CH3C(CH)CHC(CH3)CH2O* + O* → CH3C(C)CHC(CH3)CH2O* + OH* on Ru(10-11) by rev-vdW-DF2 (remark: not checked against measurements) → ΔE_rxn (species adsorbed separately) 0.09 eV
SiH2I* → SiH2* + I* on Mo(110) by r²SCAN+rVV10//rev-vdW-DF2 (remark: not checked against measurements) → ΔE_rxn (species adsorbed separately) -1.59 eV
CHCHCHCHCHCHCHCH* + O* → CHCHCHCHCHCHCCH* + OH* on Cu(111) by RPBE//rev-vdW-DF2 (remark: not checked against measurements) → ΔE_rxn (species adsorbed separately) -0.04 eV
pristine W(110), reaction HfCl4 → HfCl4* (between the inhibitors) at a full inhibitor layer of diethyl disulfide (bound by Et2S2 → 2 C2H5S*; 2.7 per nm²), less one molecule per cell,, supercell area of 1.48 nm² by r²SCAN+rVV10 (remark: not checked against measurements; the inhibitors move aside, over an unknown barrier) → reaction energy to the adsorbed products, relative to the separated reactants -2.45 eV